DFT results

| compound | case | method | remark | result |
|---|---|---|---|---|
| beta-gallium sesquioxide | F at the O position complexed with C at the O position, charge 0, spin 1/2, on the O site with 3 Ga at a mean 1.91 Å and the O site with 3 Ga at a mean 1.87 Å, about C1 symmetry, nucleus: Ga with 1 C at 1.88 Å and 3 O at 1.92 to 1.99 Å, 1.88 Å from the atom with the most spin | DD-PBE0 on HSE06 geometries | this charge is never the stable one | ⁶⁹Ga quadrupole coupling constant -73.8 MHz; spin density integrated over the atom's Voronoi cell 0.009 electrons |
| amorphous MoO3 with 4.1 OH/nm² (model of the native oxide on Mo) | reaction Ru(dmpd)2 → Ru(dmpd)* + dmpd* (Ru(dmpd)2 = bis(2,4-dimethylpentadienyl)ruthenium), cell footprint 1.46 nm², gas pressure set to 10 Pa | transition-state theory on rev-vdW-DF2//r²SCAN+rVV10 | this method missed its lab check on sticking probabilities; a structure isn't fully relaxed; from a constrained structure, not a true saddle; includes a surface proton's move; its electronic state is in doubt; one patch of a glass that a learned potential made; with estimated vibrations | log10 of the first-order rate constant for reaction of the adsorbed species, in s⁻¹, at 250 °C -10.3 |
| abstraction saddle point of the gas-phase reaction SiF4 + SiH3 → SiF3 + SiH3F | on the doublet surface | ωB97X-D3(BJ) | - | modulus of the imaginary frequency ω‡ 225 cm^-1; silicon–silicon distance for the additional bond joining the two reactants 2.54 Å; silicon–silicon Mayer bond order for the additional bond joining the two reactants 0.54; sum of Hirshfeld charges on the atoms of the first reactant -0.16 e; integrated spin density on the atoms of reactant 1 0.60 |
| the aqueous cleavage of the Ta-O bond of TaO(OH)2-OTaO(OH)2 (a cluster model of Ta2O5) by H2O2 (keeping its O-O bond) | 3 further explicit waters, etchant at 1 mol/L, a path on which the metal first binds the new group | PBE0-D3(BJ)/SMD//B3LYP-D4 | this method missed its lab check; includes the metal's uptake of water; the metal may hold too few waters; forms with a further bridge, which can be much lower, were left out | G(TS4) − G(separated reactants) at 25 °C (TS4 involving 2 H transfers) -36.7 kJ mol⁻¹; Gibbs energy of the fourth intermediate relative to the separated reactants (with the bond whole and a new group other than water on the metal, 25 °C) -69.1 kJ/mol; Gibbs energy at 25 °C of the fifth transition state, in which the tantalum–oxygen bond breaks, measured from the separate reactants -28.6 kJ mol⁻¹; G(product complex) − G(separated reactants) at 25 °C -48.3 kJ mol⁻¹ |
| a-SiO2 with 4.1 OH/nm² | reaction O-H* + (O)2AlEt* → (O)3Al* + C2H6 (later ligand exchange; following O-H* + AlEt3 → O-AlEt2* + C2H6 and then O-H* + O-AlEt2* → (O)2AlEt* + C2H6; the grafted Al is bonded to two O of the surface), slab model with a 1.45 nm² lateral cell | HSE06-D3(BJ)//r²SCAN+rVV10 | r2SCAN+rVV10 missed its lab check on barriers; may be largely strain; one patch of a glass that a learned potential made | E_a 1.44 eV |
| 8-formula-unit CaTiO3 perovskite supercell with 4 La substituted for Ca and 4 Ga for Ti | stress-free P1 structure, one SQS configuration, axes of the pseudocubic cell with a ≤ b ≤ c | DFT (LDA) | the same calculation in PBEsol on the r2SCAN+rVV10 structure missed its lab check | clamped-ion permittivity ε_∞,a 5.41; ε_∞ along b 5.40; optical dielectric constant along the c axis 5.40 |
| hydroxylated cubic bixbyite In2O3(111) (initial bridging OH density 3.4 nm⁻²) at an adsorbed HF coverage of 0.6 nm⁻² | reaction HF(g) → HF(surface, split or whole), periodic surface cell, 1.78 nm² in area | rev-vdW-DF2//r²SCAN+rVV10 | not checked against measurements | mean reaction energy between zero coverage and this coverage -1.35 eV |
| single gas-phase pair of neutral Al and Sb atoms | lowest state found, V(r)/(Z_1Z_2e²/4πε_0r) | scalar-relativistic r²SCAN | not checked against measurements | V(r)/[Z₁Z₂e²/(4πε₀r)] at a separation of 0.2 Å 0.244; V(r)/[Z₁Z₂e²/(4πε₀r)] at a separation of 0.25 Å 0.188; V(r)/[Z₁Z₂e²/(4πε₀r)] at a separation of 0.3 Å 0.150; V(r)/[Z₁Z₂e²/(4πε₀r)] at a separation of 0.35 Å 0.122; V(r)/[Z₁Z₂e²/(4πε₀r)] at a separation of 0.45 Å 0.0800; V(r)/[Z₁Z₂e²/(4πε₀r)] at a separation of 0.5 Å 0.0657 |
| gas-phase dissociation ZnMe2(py) → ZnMe(py) + CH3 | py: pyridine | B2GP-PLYP-D3(BJ)//ωB97X-D3(BJ) | not checked against measurements | BDE at 0 K 3.02 eV |
| zinc-blende Ge0.5Si0.5 | Cd at the Si position | G₀W₀@r²SCAN + r²SCAN relaxation energies | a charge may not be stable; not converged with the cell's size; not checked against measurements | ε(-/2-) − E_v 0.79 eV |
| an isolated pair of neutral Ge and Au atoms | lowest electronic state found, head-on collision, by centre-of-mass energy | scalar-relativistic MP2 | not checked against measurements | apsis of the collision at 1 eV 1.800 Å; apsis of the collision at 3 eV 1.729 Å; apsis of the collision at 10 eV 1.585 Å; apsis of the collision at 30 eV 1.394 Å; apsis of the collision at 100 eV 1.151 Å; apsis of the collision at 300 eV 0.919 Å |
| gas-phase ion-pair formation e⁻ + GaMe(NH2)2 → Ga(NH2)2⁺ + CH3⁻ + e⁻ | - | CCSD(T)//ωB97X-D3(BJ) | not checked against measurements | thermodynamic threshold (T = 0 K) 9.99 eV |